Calculated properties

C6H3ClN2O4 (P212121) by r2SCAN+rVV10 => energy separation between the two highest valence bands 0.00 eV
Ra2OBrF (P3m1) by r2SCAN+rVV10 => energy separation between the two highest valence bands 0.09 eV
C6H8BrNO (P21/c) by r2SCAN+rVV10 => energy separation between the two highest valence bands 0.00 eV
RaY2PdO5 (P4/mbm) by DFT (r2SCAN) => energy separation between the two highest valence bands 0.00 eV
C15H26O3S (P1) by r2SCAN+rVV10 => energy separation between the two highest valence bands 0.45 eV
ZnTlLiBr4 (P21/m) by r2SCAN+rVV10 => energy separation between the two highest valence bands 0.00 eV
Fr2KSmF6 (Fm-3m) by DFT (r2SCAN) => energy separation between the two highest valence bands 0.00 eV
zavaritskite (bismuth oxyfluoride) by DFT (r2SCAN) => energy separation between the two highest valence bands 0.00 eV
BiTlLi4O6 (C2) by DFT (r2SCAN) => energy separation between the two highest valence bands 0.04 eV
C16H16N2O5Zn (P-1) by r2SCAN+rVV10 => energy separation between the two highest valence bands 0.00 eV
PdKRbH2 (I4mm) by DFT (r2SCAN) => energy separation between the two highest valence bands 0.65 eV
K3At2Cl (P-3m1) by r2SCAN+rVV10 => energy separation between the two highest valence bands 0.00 eV
PdHgCs2F6 (I4/mmm) by DFT (r2SCAN) => energy separation between the two highest valence bands 0.46 eV
PdCa4N2 (Cmcm) by DFT (r2SCAN) => energy separation between the two highest valence bands 0.00 eV
strontium sulfate (P6422) by DFT (r2SCAN) => energy separation between the two highest valence bands 0.07 eV
orthorhombic gallium(III) selenide by r2SCAN+rVV10 => energy separation between the two highest valence bands 1.05 eV
C2H7IN6 (Pna21) by r2SCAN+rVV10 => energy separation between the two highest valence bands 0.00 eV
CsBiHgBr6 (P312) by r2SCAN+rVV10 => energy separation between the two highest valence bands 0.00 eV
Pb2CO3F2 (Pbcn) by DFT (r2SCAN) => energy separation between the two highest valence bands 0.11 eV
Ra2PrNbO6 (C2/m) by DFT (r2SCAN) => energy separation between the two highest valence bands 0.00 eV
InKS2 (R-3m) by DFT (r2SCAN) => energy separation between the two highest valence bands 0.00 eV
V2ZrSrO8 (C2/m) by DFT (r2SCAN) => energy separation between the two highest valence bands 0.06 eV
CuNa2CsCl4 (Cmcm) by r2SCAN+rVV10 => energy separation between the two highest valence bands 0.00 eV
RbThTcN4 (P21/m) by DFT (r2SCAN) => energy separation between the two highest valence bands 0.00 eV
Mg3AsP (P21/m) by r2SCAN+rVV10 => energy separation between the two highest valence bands 0.21 eV
LiK3Cs4Br8 (R-3m) by r2SCAN+rVV10 => energy separation between the two highest valence bands 0.00 eV
C11H4O3S2 (P21) by r2SCAN+rVV10 => energy separation between the two highest valence bands 0.00 eV
SnZn2Se4 (I-4) by r2SCAN+rVV10 => energy separation between the two highest valence bands 0.00 eV
Sr2AcPaN4 (P2/m) by DFT (r2SCAN) => energy separation between the two highest valence bands 0.30 eV
LaGe3N5 (P212121) by DFT (r2SCAN) => energy separation between the two highest valence bands 0.00 eV
V2Rb2Cs2O7 (C2/m) by DFT (r2SCAN) => energy separation between the two highest valence bands 0.01 eV
CeTeO5 (C2/c) by DFT (r2SCAN) => energy separation between the two highest valence bands 0.28 eV